Q: What does transition-state theory on rev-vdW-DF2//r2SCAN+rVV10 (no better than guessing on published processes) give for the initial uptake of (benzene)(1,3-cyclohexadiene)ruthenium after the inhibitor (dimethylamino)trimethylsilane (100 Pa; a full layer wherever it stays) on bare Ru(0001) versus methylated amorphous SiO2 (a model of SiOCH), with 2.8 Si-CH3 and 1.4 OH per nm² (gas-phase precursor at a pressure of 10 Pa) (remark: this method missed its lab check on sticking probabilities; first steps on ideal surfaces, not a film's selectivity; one patch of a glass that a learned potential made; the limits are for a further step that takes 1 s or no time; the slab may have a lower form; this approach missed its lab check on selectivity; uptake on Ru(0001) may be too high; uptake on SiOCH may be too low)?
A: The lower limit of log10 of the uptake rate on Ru(0001) over that on SiOCH (150 °C) is 18.5, the lower limit of log10 of the uptake rate on Ru(0001) over that on SiOCH (250 °C) is 15.2, the lower limit of log10 of the uptake rate on Ru(0001) over that on SiOCH (350 °C) is 13.0, the upper limit of log10 of the uptake rate on Ru(0001) over that on SiOCH (150 °C) is 19.5, the upper limit of log10 of the uptake rate on Ru(0001) over that on SiOCH (250 °C) is 18.5 and the upper limit of log10 of the uptake rate on Ru(0001) over that on SiOCH (350 °C) is 17.9.